Simulation summary

The (114) surface of Mn3Ni12Sb (P4/mmm) (slab: large) was studied in RPBE, where its RPBE-calculated hydrogen adsorption energy ΔE_H* equals -0.60 eV, its RPBE adsorption energy of CO equals -1.62 eV and its RPBE ΔΔE_ads (H − CO) equals 1.02 eV.

Within RPBE, the (001) face of stannite-type Cu2CdSnTe4 (remark: relaxed again to a volume 9% larger than its try's) is found to have a RPBE-calculated hydrogen adsorption energy ΔE_H* of 1.02 eV, a RPBE adsorption energy of OH of 1.28 eV and a RPBE ΔΔE_ads (H − OH) of -0.26 eV.

The (101) face of ScPtSi (Pnma, orthorhombic) was studied in RPBE, where its RPBE-calculated hydrogen adsorption energy ΔE_H* equals -0.40 eV, its RPBE-calculated sulfur adsorption energy ΔE_S* equals -1.89 eV and its difference in energy of adsorption (H minus S) at the GGA-RPBE level equals 1.49 eV.

Within RPBE, the (001) face of stannite Cu2HgGeS4 (I-42m, tetragonal) (remark: relaxed again to a volume 9% larger than its try's) is found to have a RPBE-calculated hydrogen adsorption energy ΔE_H* of 0.90 eV, a RPBE adsorption energy of OH of 1.42 eV and a RPBE ΔΔE_ads (H − OH) of -0.52 eV.

The (010) surface of Cu4O(AsO4)2 (P-1) (slab: large) was studied in RPBE (remark: relaxed again to a b axis 7% longer than its try's), where its RPBE-calculated hydrogen adsorption energy ΔE_H* equals -0.56 eV.

The (0001) face of La2CCl (R-3m, rhombohedral) was studied in RPBE, where its RPBE-calculated hydrogen adsorption energy ΔE_H* equals -0.61 eV, its RPBE-calculated nitrogen adsorption energy ΔE_N* equals -1.14 eV and its difference in energy of adsorption (H minus N) at the GGA-RPBE level equals 0.527 eV.

The (112) face of NdGaSi (I4_1md, tetragonal) was studied in RPBE, where its RPBE-calculated hydrogen adsorption energy ΔE_H* equals -0.12 eV.

Within RPBE, the (11-21) face of BaIr3Ga2 (P6/mmm, hexagonal) is found to have a RPBE-calculated hydrogen adsorption energy ΔE_H* of -0.71 eV, a RPBE adsorption energy of CO of -2.115 eV and a RPBE ΔΔE_ads (H − CO) of 1.40 eV.

Within RPBE, the (11-20) face of ordered Hg0.5Cd0.5Se0.5S0.5 (R3m, rhombohedral) (remark: relaxed again to a volume 12% larger than its try's) is found to have a RPBE-calculated hydrogen adsorption energy ΔE_H* of 0.52 eV.

The (01-18) face of Zr4CN3 (R-3m, rhombohedral) was studied in RPBE, where its RPBE-calculated hydrogen adsorption energy ΔE_H* equals -0.03 eV, its RPBE adsorption energy of OH equals -1.321 eV and its RPBE ΔΔE_ads (H − OH) equals 1.29 eV.

Within RPBE, the (10-11) surface of LaPdCu (P-6m2) is found to have a RPBE-calculated hydrogen adsorption energy ΔE_H* of -0.405 eV.

The (201) face of B20 CoSi was studied in RPBE, where its RPBE-calculated hydrogen adsorption energy ΔE_H* equals -0.45 eV.